Calculated properties

| Compound | Space group | Case | Method | Result |
|---|---|---|---|---|
| Zr6NiSn2 | P-62m | - | r²SCAN | real relative permittivity (n² − k²) at 633 nm 0.83; ε″(633 nm) 17 |
| BaLaAuO3 | Cmcm | - | r²SCAN | ΔH_f -2.51 eV atom⁻¹ |
| Y3Rh2Sn3 | P-62m | - | r²SCAN | Rh–Sn nearest-neighbor distance 2.87 Å; Y–Rh nearest-neighbor distance 2.94 Å |
| Ag3PSe4 | I-42m | - | r²SCAN+rVV10 | volumetric mass density 5.64 g/cc |
| Cs3LaDy2Se6 | C2/m | - | r²SCAN+rVV10 | Cs 5p orbital occupancy per atom 6.0; normalized first moment of the occupied Cs 5p projected density of states about the VBM -8.15 eV; La 5d orbital occupancy per atom 1.7; La 4f orbital occupancy per atom 0.2; normalized first moment of the occupied La 4f projected density of states about the VBM -0.77 eV; Dy 5d orbital occupancy per atom 1.8 |
| SrNiZn | C2/m | - | r²SCAN | electric field gradient V_zz at Sr 4.13 ×10²¹ V/m²; EFG asymmetry parameter η at the Sr site 0.45; magnitude of e²qQ/h at the Sr site 30.4 MHz; highest ν_NQR(Sr) 4.99 MHz; electric field gradient V_zz at Ni 1.01 ×10²¹ V/m²; EFG asymmetry parameter η at the Ni site 0.70 |
| HfRhPdAu | Pmmm | - | r²SCAN | ρλ along the worst axis 56.5 ×10⁻¹⁶ Ω m² |
| Au7Ga | Fm-3m | - | r²SCAN | C11 157 GPa; C12 140 GPa; C44 17.7 GPa |
| Bi3Te4 | R-3m | - | r²SCAN+rVV10 | imaginary part of the interband dielectric function at 0.5 eV 75; imaginary part of the interband dielectric function at 0.75 eV 31; imaginary part of the interband dielectric function at 1 eV 14; imaginary part of the interband dielectric function at 1.25 eV 9.4; imaginary part of the interband dielectric function at 1.5 eV 27; imaginary part of the interband dielectric function at 2 eV 58 |
| PbReO4F | C2/m | - | r²SCAN+rVV10 | mean atomic volume 19.3 Å³ per atom |
| Ca2Au4Zn3Al | P-4m2 | - | r²SCAN | mean atomic volume 20.1 Å³ per atom |
| SrZn2In | Pmma | - | r²SCAN | Bader partial charge averaged over Sr sites 1.31 e; Bader partial charge averaged over Zn sites -0.29 e; Bader partial charge averaged over In sites -0.73 e |
| Cs3MnH5 | I4/mcm | - | r²SCAN | valence-band separation E_v1 − E_v2 within the VBM spin channel 0.24 eV |
| MgVIr2 | P4/mmm | - | r²SCAN | Bader partial charge averaged over Mg sites 1.61 e; Bader partial charge averaged over V sites 1.34 e; Bader partial charge averaged over Ir sites -1.47 e |
| NaSr2AlP3 | C2/m | - | r²SCAN | C11 79.5 GPa; C12 33.2 GPa; C13 23.2 GPa; C22 107 GPa; C23 25.6 GPa; C33 101 GPa |
| Na2CuP | Cmcm | - | r²SCAN | Cu 3d orbital occupancy per atom 9.8; normalized first moment of the occupied Cu 3d projected density of states about the VBM -2.55 eV; P 3p orbital occupancy per atom 4.6; normalized first moment of the occupied P 3p projected density of states about the VBM -2.13 eV |
| Nb8V2W | C2/m | - | r²SCAN | ΔH_f 0.02 eV atom⁻¹ |
| La5Pt2 | C2/c | - | r²SCAN | ρλ along the worst axis 33.8 ×10⁻¹⁶ Ω m²; transport spin polarization 10 % |
| Sr3In8Sn3 | Immm | 119Sn Mössbauer effect | r²SCAN | ⟨δ⟩ relative to CaSnO3 or SnO2 2.67 mm/s |
| Rb2Ge2S5 | C2/c | - | r²SCAN+rVV10 | Rb 4p orbital occupancy per atom 6.0; normalized first moment of the occupied Rb 4p projected density of states about the VBM -9.83 eV; Ge 4s orbital occupancy per atom 1.2; normalized first moment of the occupied Ge 4s projected density of states about the VBM -9.98 eV; Ge 4p orbital occupancy per atom 2.2; S 3p orbital occupancy per atom 4.7 |
| Hf3CuGa3 | C2/m | - | r²SCAN | ⟨V_Bader⟩(Hf) 15.8 Å3; ⟨V_Bader⟩(Cu) 15.6 Å3; ⟨V_Bader⟩(Ga) 19.5 Å3 |
| cubic spinel Zn2GeO4 | Fd-3m | - | r²SCAN | O 2p orbital occupancy per atom 5.2; normalized first moment of the occupied O 2p projected density of states about the VBM -2.98 eV |
| Cs3Ir2H9 | P63/mmc | - | r²SCAN | electron DOS effective mass 6.4 mₑ; 300 K effective density of conduction-band states N_C 4.1e+20 cm⁻³; gap to the next-higher conduction band 0.14 eV; effective mass of a hole (m*_h) 8.4 mₑ; effective hole mass for density of states calculations 5.7 mₑ; N_V (300 K) 3.4e+20 cm⁻³ |
| VNi4Pt4 | I4/mmm | - | r²SCAN | logarithmic derivative of the magnetic moment with respect to volume 2.47; modulus of hydrostatic compression 241 GPa |
| YPdPtZn | R3m | - | r²SCAN | imaginary part of the interband dielectric function at 0.5 eV 108; imaginary part of the interband dielectric function at 0.75 eV 74; imaginary part of the interband dielectric function at 1 eV 33; imaginary part of the interband dielectric function at 1.25 eV 22; imaginary part of the interband dielectric function at 1.5 eV 13; imaginary part of the interband dielectric function at 2 eV 12 |
| SrMg3Pd | P21/m | - | r²SCAN | ratio of absorption cross-section to particle volume for a small sphere suspended in water at wavelengths of 400 to 700 nm 30 μm²/μm³; ratio of absorption cross-section to particle volume for a small sphere suspended in water at wavelengths of 700 to 1350 nm 3.1 μm²/μm³ |
| Au8Sn3 | C2/m | - | r²SCAN | D(E_F) 0.28 per eV per atom |
| NaCrW2O8 | P2/c | - | r²SCAN+U | energy above the convex hull 0.0 meV per atom; volumetric mass density 6.81 g/cc |
| Cs2CaCdCl6 | Fm-3m | - | r²SCAN + spin-orbit coupling | valence-band spin splitting 0.00 meV; α (VB spin splitting) 0.00 eV Å; CB spin splitting 0.00 meV; linear spin-splitting coefficient of the conduction band 0.00 eV Å |
| Mg6Sb2PN | Fm-3m | - | r²SCAN | ratio of bulk modulus to shear modulus 1.51; P-wave velocity V_P 5.91 km s⁻¹; transverse sound velocity 3.51 km s⁻¹; mean acoustic wave velocity 3.88 km s⁻¹; Θ_D 431 K; minimum lattice thermal conductivity 1.0 W m⁻¹ K⁻¹ |
| Fe5Ni2Ir | I4/mmm | - | r²SCAN | ratio of absorption cross-section to particle volume for a small sphere suspended in water at wavelengths of 400 to 700 nm 14 μm²/μm³; ratio of absorption cross-section to particle volume for a small sphere suspended in water at wavelengths of 700 to 1350 nm 5.1 μm²/μm³ |
| PbTeO3 | P41 | - | r²SCAN | VB1–VB2 splitting 0.00 eV |